La(CN2)F (Cmcm), (110) surface, ending in F over La, from the bulk band edges by hybrid DFT (HSE06) -> ionization potential (IP) 6.1 eV
GeS2 (P42/nmc) by r2SCAN+rVV10 -> computed minimum direct band gap 1.73 eV
(10-1) X2-erbium monosilicate surface (C2/c, monoclinic), O termination above O and Er, from the bulk band edges by hybrid DFT (HSE06) (remark: 4f levels left out) -> electron affinity 1.8 eV
GeSiS₄ (I-4, tetragonal), N substitutional on S, in the growth that favours it most by r2SCAN with HSE06 band edges -> formation energy (E_F = E_g/2) 2.36 eV
SrCa3Sn2 (Pmc21), (010) surface, ending in Sr over Sn, from the bulk band edges by DFT (r2SCAN) -> ionization potential (IP) 2.5 eV
ZrSnF₆ (P2/c, monoclinic), Dy substitutional on Sn, in the growth that favours it most by r2SCAN+rVV10 with HSE06 band edges -> formation energy (E_F = E_g/2) 0.95 eV
LuFe₀.₅Ni₀.₅O₃ (Pnma, orthorhombic), randomly mixed alloy by r2SCAN+U -> formation energy from the elements -2.6 eV per atom
MgTi14O25 (C2/c), (001) surface, ending in 5 O over Ti5O5, from the bulk band edges by r2SCAN+U -> ionization potential (IP) 4.5 eV
(11-21) UPtAl surface (P-62m, hexagonal), Al termination above Pt by DFT (r2SCAN) -> work function φ 3.9 eV
(111) Cs₂P₃ surface (Fmmm, orthorhombic), Cs termination above P, Cs and P by r2SCAN+rVV10 -> surface energy 0.2 J m⁻²
(010) β-magnesium molybdate surface (C2/m, monoclinic), 2 O (out of 6 O) termination above Mg, half a layer of Mo, 4 O (out of 6 O) and Mg₂Mo₂O₄, from the bulk band edges by DFT (r2SCAN) -> ionization potential (IP) 7.3 eV
KPt₂S₃ (R-3m, rhombohedral), Cl substitutional on S by r2SCAN with HSE06 band edges -> 300 K emission peak width (FWHM) for capture of a VBM hole by the 0 charge state 0.39 eV
(112) RhIr₃ surface (I4/mmm, tetragonal), RhIr₃ termination above RhIr₃ by DFT (r2SCAN) -> surface energy 2.5 J m⁻²
Y₆SeO₁₂ (R-3, rhombohedral), La substitutional on Y by r2SCAN with HSE06 band edges (remark: further charges may be stable) -> zero-phonon transition energy for hole capture by the q = -4 defect 2.40 eV, Franck-Condon shift d_FC for capture of a hole by a center of charge -4 0.70 eV, avg. phonon energy (h⁺ capture at q = -4) 42 meV, lower limit on the Huang–Rhys factor for hole capture by a center of charge -4 16.6, classical barrier ΔE_b for non-radiative hole capture in the -4 charge state 1.02 eV, E_em (radiative h⁺ capture, initial charge -4) 1.69 eV
(110) inverse perovskite Yb₃SnO surface, half a layer of Yb termination above YbSnO by DFT (r2SCAN) -> surface relaxation Δz of the outer Yb atoms (relative to the slab center, outward positive) -0.06 angstrom
Ba₂Si₃O₈ (dibarium trisilicate) (P2₁/c, monoclinic) by DFT (r2SCAN) -> formation energy from the elements -3.2 eV per atom; vs measured: formation enthalpy = -1002.5 kcal/mol (298 K)